crystal	system	theory	remark	result
amorphous In-Ga-Zn-O (In:Ga:Zn = 5:1:6)	O atom (neighbours Zn at 2.00 Å (which has 4 O), Zn at 2.03 Å (4 O), In at 2.18 Å (6 O), In at 2.40 Å (6 O)), pristine structure from quench run 6	LAK ΔSCF on r2SCAN geometries	not checked against measurements; a learned potential made the glass	O 1s core-level binding energy shift relative to the O average in the defect-free film -0.19 eV
amorphous In-Ga-Zn oxide (In:Ga:Zn = 1:3:6)	O atom (neighbours Ga at 1.82 Å (which has 4 O), Ga at 1.83 Å (3 O), Zn at 2.08 Å (4 O); 2.69 Å from the defect) at an O vacancy holding one H (charge +1; as H on metal; the missing O was bonded to 2 Ga and 1 Zn; nearest metals Ga at 1.8 Å, Ga at 1.8 Å, Zn at 2.6 Å, Zn at 3.2 Å and Ga at 3.4 Å)	LAK ΔSCF on r2SCAN geometries	not checked against measurements; a learned potential made the glass; without the cell's charged background, about 0.2 eV higher per unit of positive charge	O 1s core-level binding energy shift relative to the O average in the defect-free film 0.96 eV
amorphous In-Zn oxide (In:Zn = 1:5)	O atom (of a hydroxyl; neighbours Zn at 2.04 Å (which has 4 O), Zn at 2.05 Å (4 O), In at 2.14 Å (5 O); H at 0.979 Å; 0.98 Å from the defect) at interstitial H (charge +1; as a hydroxyl; nearest metals In at 2.5 Å, Zn at 2.5 Å, Zn at 2.6 Å, Zn at 2.8 Å and Zn at 2.8 Å)	LAK ΔSCF on r2SCAN geometries	a learned potential made the glass; includes a lasting rearrangement of the glass; without the cell's charged background, about 0.2 eV higher per unit of positive charge	O 1s core-level binding energy shift relative to the O average in the defect-free film 1.95 eV
pristine cobalt (0001) substrate	O atom (bonded to 3 Co of the surface) of the adsorbed product of the step OMe* → O* + CH3* (earlier: OMe is adsorbed alone), coverage = 1.19/nm2	PBEsol ΔSCF on r2SCAN+rVV10 geometries	not checked against measurements; the product may have lower forms	core-level O 1s binding-energy shift (relative to O bonded to H and C in gaseous MeOH, after adding the adsorbate-free surface's work function) -4.41 eV
amorphous Ga-Zn mixed oxide with a molar Ga-to-Zn ratio of 1:5	O atom (of a hydroxyl; neighbours Zn at 1.94 Å (which has 4 O), Zn at 2.02 Å (4 O), Zn at 2.12 Å (4 O); H at 0.975 Å; 0.97 Å from the defect) at an O vacancy holding two H (charge +2; as one H on metal and a hydroxyl; the missing O was bonded to 1 Ga and 3 Zn; nearest metals Ga at 1.7 Å, Zn at 2.1 Å, Zn at 2.1 Å, Zn at 2.3 Å and Zn at 3.4 Å)	LAK ΔSCF on r2SCAN geometries	a learned potential made the glass; without the cell's charged background, about 0.2 eV higher per unit of positive charge	O 1s core-level binding energy shift relative to the O average in the defect-free film 1.94 eV
amorphous ZrO2 on amorphous Al2O3	O atom (bonded to 3 Al at 1.77 to 1.83 Å; 1.9 Å from the defect's centre; 3.2 Å into the amorphous Al2O3 from the interface) at an O vacancy (charge +2; 4.2 Å into the amorphous Al2O3 from the interface) in a stack	PBEsol ΔSCF on HSE06 geometries	atoms' shifts narrowly missed their lab check; one small model of the interface; includes a wider rearrangement of the stack	ΔBE (O 1s, same atom, with defect minus without) 0.41 eV; O 1s chemical shift due to initial-state effects, relative to the same atom in the defect-free system 0.43 eV; O 1s ΔBE, final-state part (with defect minus without, same atom) -0.02 eV
amorphous In-Zn oxide (In:Zn = 2:1)	O atom (neighbours Zn at 2.03 Å (which has 4 O), In at 2.14 Å (5 O), In at 2.25 Å (6 O), In at 2.29 Å (6 O); 2.67 Å from the defect) at an O vacancy (charge 0; the missing O was bonded to 3 In and 1 Zn; nearest metals In at 1.7 Å, In at 2.2 Å, Zn at 2.3 Å, In at 2.7 Å and Zn at 3.4 Å)	HSE06 ΔSCF on r2SCAN geometries	not checked against measurements; a learned potential made the glass; it may ionize in a larger cell	O 1s core-level binding energy shift relative to the O average in the defect-free film 0.07 eV
amorphous InGaZnO4 with an amorphous SiO2 overlayer	O atom (bonded to 3 Si at 1.76 to 1.81 Å; 4.7 Å from the defect's centre; 5.7 Å into the amorphous SiO2 from the other interface) at an O vacancy (charge +2; 3.0 Å into the amorphous SiO2 from the interface) in a stack	HSE06 ΔSCF	atoms' shifts narrowly missed their lab check; one small model of the interface; includes a wider rearrangement of the stack; atoms move off their sites; includes this model's interface dipole; not converged with the cell's size	O 1s CLS vs. mean BE inside defect-free a-InGaZnO4 4.61 eV
amorphous Al2O3 on β-Ga2O3(-201)	O atom (bonded to 2 Al at 1.83 to 1.85 Å and 1 Ga at 2.02 Å; 4.4 Å from the defect's centre; 1.0 Å into the amorphous Al2O3 from the interface) at an O vacancy (charge +2; 0.8 Å into the β-Ga2O3 from the interface) in a stack	r2SCAN ΔSCF on HSE06 geometries	atoms' shifts narrowly missed their lab check; one small model of the interface; the glass has partly ordered; includes a wider rearrangement of the stack; includes this model's interface dipole	core-level O 1s binding-energy shift relative to the mean line inside the β-Ga2O3 without the defect 0.95 eV
amorphous In-Ga mixed oxide with a molar In-to-Ga ratio of 1:2	O atom (neighbours Ga at 1.87 Å (which has 4 O), In at 2.06 Å (7 O), In at 2.18 Å (6 O); 3.84 Å from the defect) at an O vacancy (charge 0; the missing O was bonded to 1 In and 2 Ga; nearest metals Ga at 1.5 Å, In at 1.5 Å, Ga at 2.5 Å, Ga at 3.3 Å and In at 3.4 Å)	HSE06 ΔSCF on r2SCAN geometries	not checked against measurements; a learned potential made the glass	O 1s core-level binding energy shift relative to the O average in the defect-free film 0.06 eV
monoclinic HfO2(001)/amorphous SiO2 stack	O atom (bonded to 4 Hf at 2.11 to 2.19 Å; 3.1 Å from the defect's centre; 2.7 Å into the monoclinic HfO2 from the interface) at an O vacancy (charge -2; 3.5 Å into the monoclinic HfO2 from the interface) in a stack	r2SCAN ΔSCF on HSE06 geometries	atoms' shifts narrowly missed their lab check; one small model of the interface	O 1s core-level shift relative to the mean binding energy inside the defect-free monoclinic HfO2 -0.11 eV
(101) face of alpha-cristobalite SiO2 carrying 4.9 hydroxyls per square nanometre as single silanols	O atom (bonded to C and Nb; one of 5 alike) of intact adsorbed Nb(OEt)5, coverage = 0.61/nm2	r2SCAN ΔSCF on r2SCAN+rVV10 geometries	not checked against measurements	core-level O 1s binding-energy shift (relative to O bonded to C and Nb in gaseous Nb(OEt)5) -0.21 eV; initial-state part of the O 1s shift (relative to O bonded to C and Nb in gaseous Nb(OEt)5) 0.33 eV